Calculated properties

HSE06 predicts that fluorine incorporated on the oxygen sublattice adjacent to chlorine incorporated on the oxygen sublattice in monoclinic zirconium(IV) oxide (P2₁/c) (charge -1, spin 1/2, on the O site with 3 Zr at a mean 2.09 Å and the O site with 3 Zr at a mean 2.09 Å, about C1 symmetry, nucleus: Zr with 7 O at 2.06 to 2.29 Å, 3.26 Å from the atom with the most spin) (remark: hardly checked against measurements for such a metal; this charge is never the stable one; much of the isotropic part may be the PAW potential's error; the isotropic part is numerically unsure by about 3 MHz; the orbital term is left out, and may be large; the isotropic part lacks core polarization) has a smallest-magnitude principal value of the ⁹¹Zr hyperfine tensor of 11.7 MHz, an intermediate-magnitude principal value of the ⁹¹Zr hyperfine tensor of 16.4 MHz and a zirconium-91 principal hyperfine coupling (largest in magnitude) of 20.4 MHz.
HSE06+D3(BJ)//r2SCAN+rVV10 gives a single Pt adatom on monolayer h-BN under 1.5% of biaxial tension (remark: the same calculation in r2SCAN+rVV10 missed its lab check on metal adatoms) an adsorption energy referenced to the isolated gas-phase atom (negative if bound) of -1.585 eV.
optB88-vdW//rev-vdW-DF2 predicts that the elementary step MoO₂Br₂(ads) + SiI₃(ads) → MoO₂Br(ads) + SiBrI₃(ads) on Mo/Si-terminated tetragonal MoSi₂(110) (remark: this method puts whole depositions too far uphill) has a reaction energy relative to isolated adsorbed species, without coadsorbate interactions of 0.69 eV.
G0W0@ωB97X-D3(BJ)//ωB97X-D3(BJ) predicts that gaseous GeH(NMe2)2 (name: bis(dimethylamido)hydridogermanium) (remark: not checked against measurements) has a binding energy of the occupied level numbered 1 from the HOMO, degenerate sets counted once of 7.0 eV, a binding energy of the occupied level numbered 2 from the HOMO, degenerate sets counted once of 8.1 eV, a binding energy of the occupied level numbered 3 from the HOMO, degenerate sets counted once of 8.6 eV, a binding energy of the occupied level numbered 4 from the HOMO, degenerate sets counted once of 8.9 eV, a binding energy of the occupied level numbered 5 from the HOMO, degenerate sets counted once of 9.8 eV and a binding energy of the occupied level numbered 6 from the HOMO, degenerate sets counted once of 11.6 eV.
PBEsol predicts that wurtzite ZnS with Mg on 50% of the cation sites (stress-free, one quasi-random Zn24Mg24S48 cell, single domain) (remark: not checked against measurements) has an elastic constant C11 of 101 GPa, an elastic constant C12 of 54 GPa, an elastic constant C13 of 46 GPa, an elastic constant C33 of 108 GPa and an elastic constant C44 of 21 GPa.
r2SCAN ΔSCF on r2SCAN+rVV10 geometries gives a surface Ir atom (bonded to O and 9 Ir, and to In of the adsorbate; 1.2 Å below the adsorbate-free surface's top heavy atom; one of 3 alike) beside intact adsorbed InCl3 on 0.25 ML O(fcc)/Ir(111)-(2×2) (areal coverage of 0.98 per square nanometer) (remark: its lab check passed, but had no case like this; partly dissociated, with a bond stretched by over 18%) an Ir 4f7/2 core-level binding energy (CLBE, Fermi-level reference, aligned to one measured peak) of 60.63 eV, an Ir 4f7/2 chemical shift referenced to the substrate's own Ir 4f7/2 line of -0.18 eV, a ΔBE_initial(Ir 4f7/2) vs. substrate peak of -0.23 eV and a final-state (screening) contribution to the Ir 4f7/2 binding energy shift from the substrate line of 0.05 eV.
r²SCAN gives an O atom (bonded to 1 In and 2 Ga; to 2 In and 2 Ga without the defect; 3.63 Å from the defect) at an O vacancy (charge 0; the missing O was bonded to 4 In; nearest metals In at 1.8 Å, In at 1.9 Å, In at 2.3 Å, In at 2.8 Å and Zn at 3.8 Å) in amorphous In-Ga-Zn oxide (In:Ga:Zn = 3:1:1) (remark: not checked against measurements; a learned potential made the glass; the structure isn't a minimum in HSE06; includes a lasting rearrangement of the glass; with the core hole its sign may differ) an O 1s XPS binding energy shift (initial-state approximation) referenced to the mean of all O sites in the defect-free film of 0.01 eV and a defect-induced initial-state shift in the O 1s binding energy of the same atom of -0.47 eV.
rev-vdW-DF2 predicts that the band of the Si-H stretch of SiH bonded to two Ge and Si (one mode per cell) at the reacting site after the step BH3(g) → BH2* + H* (at the two atoms of one dimer (bare Si and bare Si)) on bare Si₀.₂₅Ge₀.₇₅(001)-2×1 (slab model with a cell area of 2.5 nm²) (remark: not checked against measurements; the product may have lower forms) has an IR intensity per cell with the field normal to the surface of 7.8 km/mol.